DFT results

Calculations on an O atom (bonded to 3 In at 2.11 to 2.26 Å) in low-density amorphous InGaZnO4 (4.75 g/cm³) (non-defective cell, melt-quench realization 1) with HSE06 on r2SCAN geometries (remark: such values missed their lab check; a learned potential made the glass) yield a ¹⁷O C_Q of 3.82 MHz.